DFT results

MACE-MPA-0 (machine-learned potential) run on TlVTe₃ [C222₁] (remark: without LO-TO splitting) finished: highest Γ-point phonon frequency = 208 1/cm
PBEsol run on CdSiN₂ [I4̄2d], at 15 GPa (remark: without LO-TO splitting) finished: highest Γ-point phonon frequency = 974 1/cm
PET-MAD-S 1.6+D3(BJ) (machine-learned potential) run on CsRbAuCl [F4̄3m] (remark: without LO-TO splitting) finished: highest Γ-point phonon frequency = 97 1/cm
PBEsol run on Pt₂CuLi [Fm3̄m] (remark: without LO-TO splitting) finished: highest Γ-point phonon frequency = 445 1/cm
HSE06 run on HfRu2Sb2 [I4/mmm] (remark: without LO-TO splitting) finished: highest Γ-point phonon frequency = 288 1/cm
r2SCAN run on Co₂NiAl [P4/mmm] (remark: without LO-TO splitting) finished: highest Γ-point phonon frequency = 354 1/cm
rVV10 run on FeC₂N₂S₂ [C2/m] (remark: not the ground state; without LO-TO splitting) finished: highest Γ-point phonon frequency = 2049 1/cm
r2SCAN run on MgLaNi2Zn2 [P-3m1] (remark: without LO-TO splitting) finished: highest Γ-point phonon frequency = 275 1/cm
r2SCAN run on Ca2Ti2SnSiO10 [C2], +2.25% biaxial strain in the (010) plane (remark: without LO-TO splitting) finished: highest Γ-point phonon frequency = 916 1/cm
r2SCAN run on Ga3Al2AsP4 [Imm2] (remark: without LO-TO splitting) finished: highest Γ-point phonon frequency = 463 1/cm
SevenNet-l3i5 (machine-learned potential) run on NbRu₃B [Pm3̄m] (remark: without LO-TO splitting) finished: highest Γ-point phonon frequency = 531 1/cm
LDA run on LaMo₂Si₂C [P4/mmm] (remark: without LO-TO splitting) finished: highest Γ-point phonon frequency = 561 1/cm
PET-OMAD-S (machine-learned potential) run on YGaN₂ [P4̄m2] (remark: without LO-TO splitting) finished: highest Γ-point phonon frequency = 590 1/cm
PBEsol run on Ti₂CuAg₃ [P6̄m2] (remark: without LO-TO splitting) finished: highest Γ-point phonon frequency = 229 1/cm
PET-OMAD-S (machine-learned potential) run on Na₂HgS₂ [I4/mmm] (remark: without LO-TO splitting) finished: highest Γ-point phonon frequency = 374 1/cm
HSE06 run on Ti₂MoAu [P4/mmm] (remark: without LO-TO splitting) finished: highest Γ-point phonon frequency = 321 1/cm
PBEsol run on AuAlS₂ [P6₃/mmc] (remark: without LO-TO splitting) finished: highest Γ-point phonon frequency = 502 1/cm
rVV10 run on TiSnTe4 [P3m1] (remark: without LO-TO splitting) finished: highest Γ-point phonon frequency = 217 1/cm
PBEsol run on Au₃AgZn₂ [P4/mmm] (remark: without LO-TO splitting) finished: highest Γ-point phonon frequency = 176 1/cm
PBEsol run on CaAs2 [P21/m] (remark: doubtful: differences from other cells or methods may come from unequal k-meshes, smearings or other settings; without LO-TO splitting) finished: highest Γ-point phonon frequency = 242 1/cm
PBEsol run on Cu₂HgSnTe₄ [I4̄2m], +0.75% biaxial strain in the (001) plane (remark: without LO-TO splitting) finished: highest Γ-point phonon frequency = 183 1/cm
PBEsol run on SrSe [R3m] (remark: without LO-TO splitting) finished: highest Γ-point phonon frequency = 175 1/cm
LDA run on In3Al2P2Sb3 [R3m] (remark: without LO-TO splitting) finished: highest Γ-point phonon frequency = 340 1/cm
PBEsol run on CsPb2F5 [I4/mmm], +1.6% uniaxial strain along [100] (remark: without LO-TO splitting) finished: highest Γ-point phonon frequency = 320 1/cm
r2SCAN run on InAl₃As₄ [P4̄3m], +0.8% uniaxial strain along [001] (remark: without LO-TO splitting) finished: highest Γ-point phonon frequency = 369 1/cm
WC run on Na3AuTe2 [R-3c] (remark: without LO-TO splitting) finished: highest Γ-point phonon frequency = 197 1/cm
r2SCAN+D3(BJ) run on Sr4TeSe3 [Pmmm] (remark: without LO-TO splitting) finished: highest Γ-point phonon frequency = 171 1/cm
r2SCAN+D3(BJ) run on WRe₂S₅Te [P3m1] (remark: without LO-TO splitting) finished: highest Γ-point phonon frequency = 432 1/cm
HSE06+D3 run on AlSBr [Pmn2₁], on the lattice of GaSBr (remark: without LO-TO splitting) finished: highest Γ-point phonon frequency = 483 1/cm
PBEsol run on Na₂AuPO₄ [I4̄2m] (remark: without LO-TO splitting) finished: highest Γ-point phonon frequency = 963 1/cm
r2SCAN+D3(BJ) run on Sc₂AsPSe₈ [C2] (remark: without LO-TO splitting) finished: highest Γ-point phonon frequency = 425 1/cm
PET-OMat-S (machine-learned potential) run on Y₂Rh₂Cu [Immm] (remark: without LO-TO splitting) finished: highest Γ-point phonon frequency = 213 1/cm